DFT results

formula, space group, case, method, remark, result
Cs2BiF6, Fm-3m, "(111) surface, 5.4 Å film", DFT-HSE06, -, work function 5.7 eV
KLiZnTe2, I-4m2, -, PET-OMat-S (machine-learned potential), -, formation energy -0.9 eV per atom
Ta5NbC3, P3m1, "tungsten on the tantalum site (WTa) (site 4 of 5), 1 in 20", DFT-r2SCAN, -, lattice constant a 3.110 Å; lattice constant c 14.82 Å; mean distance from the doped site to its 3 nearest neighbours 2.147 Å; change in volume per atom -0.469 %
MgPbSnS3, P3m1, -, DFT-r2SCAN, -, electron effective mass 0.30 electron masses
Hg3ZnSe2Te2, R3m, -, DFT-r2SCAN, -, volume 31 Å³ per atom
(101)-oriented SrNi2Si2 surface, I4/mmm, 7.5 Å film, DFT (LDA), -, work function 4.1 eV
NdSc3O8, Cm, -, DFT-PBEsol, -, magnetic moment 0.2 μB per atom
BaMgS2, -, "thin film exposing the (001) face, about 9 Å thick (on the ordered crystal's own axes), with Pb for the outermost Ba", DFT-r2SCAN, -, ionization energy 5.5 eV
AgHS, Ama2, -, HSE12s, -, calculated smallest direct gap 2.195 eV
(100)-oriented Pt2PdB surface, Cmcm, 8.4 Å film, DFT-r2SCAN, "doubtful: the cell, or its vacuum, may be too small for this result", work function 5.2 eV
Mg6CuZn, I4/mmm, -, DFT-PBEsol, -, volume 19 Å³ per atom
Ca2AgInSe4, I-42m, -, DFT-HSE06, -, bulk modulus 38 GPa
Y5Ge3, Fmmm, "neutral germanium vacancy (VGe) (9-fold site), 32-atom cell", DFT-r2SCAN, -, mean outward shift of the defect site's first shell of neighbours 0.003 Å; largest shift of a host atom 0.044 Å
Ba5Bi3O, Fmmm, "neutral bismuth vacancy (VBi) (site 3 of 3), 36-atom cell", DFT-HSE06, -, calculated widest gap near the Fermi level 0.516 eV
Mg2SnSiAs4, I-4, "(100) surface, 15.0 Å film", MS2, -, ionization energy 4.9 eV
AlSe, -, sheet, WC, -, electron affinity 3.3 eV
(10-11)-oriented Sr4Te3 surface, R-3m, 11.9 Å film, DFT-HSE06, doubtful, work function 3.0 eV
Yb5Cu2Cd, I4/mcm, "neutral cadmium antisite on the ytterbium site (CdYb) (14-fold site), 32-atom cell", HSE03, doubtful, density of states within about 0.4 eV of the Fermi level 0.550 states/eV per atom
TiS3, P21/m, "Zr substituting for Ti, 1 in 8", rev-vdW-DF2, -, substitution energy -0.8 eV
(010)-oriented Mg3Au2Zn4 surface, C2/m, 8.5 Å film, r2SCAN+SOC, doubtful, density of states within about 0.2 eV of the Fermi level 0.440 states/eV per atom
HfVS4, P-3m1, "Bi substituting for Hf, 1 in 6", OFR2, doubtful: it includes the strain energy of another functional's geometry, substitution energy 5.6 eV
MgNi6Ga8, R-3, "neutral Mg-on-Ga antisite (6-fold site), 30-atom cell", DFT-r2SCAN, -, mean outward shift of the defect site's first shell of neighbours 0.075 Å; largest shift of a host atom 0.078 Å
Ta3As, P1, "neutral C interstitial, 32-atom cell", r2SCAN+rVV10, -, density of states within about 0.4 eV of the Fermi level 0.516 states/eV per atom
Rb2LiDyBr6, P4/mmm, -, DFT-HSE06, -, largest spin moment on one atom 4.978 μB
Mg3Zn4O7, C2, "neutral Mg vacancy (site 2 of 2), 28-atom cell, from the pure elements", AM05, doubtful: it includes the strain energy of another functional's geometry, formation energy 8.1 eV
TiNb2WAl12, Cmm2, "neutral tungsten antisite on the niobium site (WNb) (site 2 of 2), 48-atom cell", optB88-vdW, -, density of states within about 0.4 eV of the Fermi level 0.227 states/eV per atom
PtI3 (platinum triiodide), P321, -, DFT-r2SCAN, -, density of states within about 0.4 eV of the Fermi level 0.631 states/eV per atom
(10-11)-oriented WPd4 surface, R-3m, 7.1 Å film, DFT-r2SCAN, -, surface energy 2.0 J/m²
KNa2P, Pmmn, "(010) surface, 12.8 Å film", DFT-PBEsol, -, calculated smallest direct gap 0.388 eV
CsAgTeS3, P21/c, "(001) surface, 12.2 Å film", DFT (LDA), doubtful: it includes the strain energy of another functional's geometry, surface energy 0.6 J/m²
Y2NiZnO6, R-3, -, DFT-HSE06, -, calculated band gap 2.7 eV
PtPdNi2, -, "thin film exposing the (11-20) face, about 8 Å thick", DFT-HSE06, -, density of states within about 0.2 eV of the Fermi level 0.266 states/eV per atom; spin polarisation near the Fermi level -24.70 %; largest spin moment on one atom 1.266 μB